Computed values

r2SCAN+rVV10 gives LiBeInBr₄ (space group P2₁/m, no. 11) a formation energy of -1.2 eV per atom.

DFT (r2SCAN) predicts that Y₃Mg₃AuZn₂ (space group P6̄2m, no. 189) has a formation energy of -0.5 eV per atom.

DFT (r2SCAN) predicts that Zr₂V₃Ir (space group R3̄m, no. 166) has a formation energy of -0.5 eV per atom.

DFT (r2SCAN) predicts that Li₄RhSnO₆ (space group C2, no. 5) has a formation energy of -1.8 eV per atom.

r2SCAN+U predicts that NiIrAsO₆ (space group P3̄1c, no. 163) has a formation energy of -1.2 eV per atom.

DFT (r2SCAN) gives Ba₁₀Sr₆Ca (space group P3̄1m, no. 162) a formation energy of 0.0 eV per atom.

r2SCAN+rVV10 predicts that Pb₃SeS₂ (space group C2/c, no. 15) has a formation energy of -0.7 eV per atom.

DFT (r2SCAN) predicts that PdCu₇Zn₄ (space group P1̄, no. 2) has a formation energy of -0.1 eV per atom.

DFT (r2SCAN) gives Y3Pd12Sn (space group P4/mmm) a formation energy of -0.8 eV per atom.

DFT (r2SCAN) predicts that Ta₃V₂Mo (space group Cmmm, no. 65) has a formation energy of -0.1 eV per atom.

r2SCAN+rVV10 gives CsSe₂ (space group C2/c, no. 15) a formation energy of -0.8 eV per atom.

DFT (r2SCAN) gives Hf5FeSn3 (space group P63/mcm) a formation energy of -0.4 eV per atom.

DFT (r2SCAN) predicts that ErRhGe (space group Pnma) has a formation energy of -1.1 eV per atom.

r2SCAN+rVV10 predicts that RbTl₃U₂S₆ (space group C2/m, no. 12) has a formation energy of -1.2 eV per atom.

DFT (r2SCAN) gives MoRh5Ga4 (space group P4/mmm) a formation energy of -0.6 eV per atom.

r2SCAN+rVV10 predicts that CsHTe (space group Amm2) has a formation energy of -0.7 eV per atom.

DFT (r2SCAN) predicts that CoNi₂CuAl₄ (space group R3̄m, no. 166) has a formation energy of -0.5 eV per atom.

r2SCAN+U predicts that BiCo₂O₆ (space group P3̄1m, no. 162) has a formation energy of -1.0 eV per atom.

DFT (r2SCAN) gives Hg₂OsF₈ (space group P1̄, no. 2) a formation energy of -1.7 eV per atom.

r2SCAN+rVV10 predicts that C6H7ClN2O3 (space group P21/c) has a formation energy of -0.2 eV per atom.

DFT (r2SCAN) gives Sc3CuN (space group Pm-3m) a formation energy of -0.9 eV per atom.

DFT (r2SCAN) gives Na₂CeAu₂Se₄ (space group C2/m, no. 12) a formation energy of -1.1 eV per atom.

r2SCAN+rVV10 predicts that CsCuBr₂Cl (space group I4/mmm, no. 139) has a formation energy of -1.2 eV per atom.

DFT (r2SCAN) gives Ca₆NiN₅ (space group P6₃/mcm, no. 193) a formation energy of -0.8 eV per atom.